Calculations on the gas-phase reaction SiH3N(CH3)2 → HN(CH3)2 + SiH2 with transition-state theory on CCSD(T)//PBE0-D3(BJ) with Lindemann falloff (remark: the same calculation in ωB97M-V missed its lab check on main-group rates) yield a log10 of the rate coefficient in s⁻¹ at 300 °C with N2 as bath gas at 100 Pa of -12.0.
Calculations on inward diffusion of O at the Al-terminated θ-CuAl2(001) surface (1.4 O atoms/nm², from its most stable site up to 2.15 Å deep to that 2.15 to 5 Å deep) with RPBE + harmonic transition-state theory on rescaled rev-vdW-DF2 geometries and vibrations (remark: not checked against measurements) yield a log₁₀ rate constant (s⁻¹) at 200 °C of 1.6, a log₁₀ rate constant (s⁻¹) at 300 °C of 3.6 and a log₁₀ rate constant (s⁻¹) at 400 °C of 5.1.
Calculations on the reaction Si-F + H2O → Si-OH + HF of one molecule with one Si-F bond in amorphous Si36F8O68 representing fluorosilicate glass (SiOF) with 7 at.% F (one 1.58 Å bond taken as typical, bond lengths at the attacked Si: 1.58 Å to F and 1.60, 1.61, 1.61 Å to O, outgoing F attached to 1 Si) with transition-state theory on r2SCAN+rVV10 (remark: not checked against measurements; the glass is a bond-switching model; may be several orders of magnitude too high; no tunnelling or back reaction) yield an intrinsic rate constant at 25 °C with the molecule in place at the bond (log10 of the value in s⁻¹) of -1.2 and a common logarithm of the rate per bond in s⁻¹ at sorption equilibrium with 1 bar of gas at 25 °C of -9.0.
Calculations on the gas-phase reaction HN(CH3)2 → CH3NCH2 + H2 with transition-state theory on ωB97M(2)//PBE0-D3(BJ) with Lindemann falloff (remark: the same calculation in ωB97M-V missed its lab check on main-group rates) yield a log10 of the rate coefficient in s⁻¹ at 300 °C with N2 as bath gas at 100 Pa of -26.0.